At the DFT-PBEsol level, ordered In2P0.5As0.5Bi (P-42m) shows an elastic constant C44 of 22.28 GPa, a Poisson's ratio (Hill average) of 0.321, a longitudinal speed of sound in a polycrystal of 3.324 km/s, a transverse speed of sound in a polycrystal of 1.705 km/s and an elastic Debye temperature of 179.2 K.
According to GFN1-xTB (tight binding), GaAl3BAs5 (R3m) has an elastic constant C44 of 24.26 GPa, a Poisson's ratio (Hill average) of 0.330, a Vickers hardness (empirical estimate) of 4.434 GPa, a longitudinal speed of sound in a polycrystal of 5.153 km/s, a transverse speed of sound in a polycrystal of 2.595 km/s and an elastic Debye temperature of 317.0 K.
At the PET-OMAD-S (machine-learned potential) level, LiRhSe2 (R-3m) shows an elastic constant C44 of 17.68 GPa, a Poisson's ratio (Hill average) of 0.324, a longitudinal speed of sound in a polycrystal of 3.894 km/s, a transverse speed of sound in a polycrystal of 1.988 km/s and an elastic Debye temperature of 254.5 K.
According to MACE-MPA-0 (machine-learned potential), BaTl2As2 (R-3m) has an elastic constant C44 of 11.23 GPa, a Poisson's ratio (Hill average) of 0.296, a longitudinal speed of sound in a polycrystal of 2.561 km/s, a transverse speed of sound in a polycrystal of 1.379 km/s and an elastic Debye temperature of 143.2 K.